| Crystal | Space group | System | Functional | Remark | Result |
|---|---|---|---|---|---|
| MgBe3Se4 | P-43m | +3% biaxial strain in the (001) plane | hybrid DFT (HSE06) | - | electron effective mass m* 0.43 m_0 |
| MnNaSb2 | P4/nmm | - | DFT (PBEsol) | - | atomic volume 24.7 Å3/atom |
| Rh7Cr3 | C2/m | on the lattice of Cr3Pt7 | DFT (r2SCAN) | doubtful | average DOS within approximately ±0.2 eV of the Fermi level 1.064 states/eV per atom; spin polarisation of the electronic states near the Fermi level 31.14 %; maximum local spin moment 3.268 μB |
| Pd2RhFe | P4/mmm | - | hybrid DFT (HSE06) | doubtful: it includes the strain energy of another functional's geometry | heat of formation -0.29 eV atom⁻¹ |
| Co5Si | Cmmm | - | MACE-MPA-0 (machine-learned potential) | - | atomic volume 10.7 Å3/atom |
| SnBa3Te4 | Pmm2 | - | SevenNet-0 (machine-learned potential) | - | bulk modulus B 30 GPa |
| Co2Pt5Zr | I4/mmm | no spin | DFT (PBEsol) | - | average DOS within approximately ±0.4 eV of the Fermi level 1.484 states/eV per atom; energy difference ΔE relative to the calculation started from ferromagnetic (FM) order 343.1 meV per Co atom |
| BaSrAl2F10 | C2 | - | DFT (r2SCAN) | - | atomic volume 15.4 Å3/atom |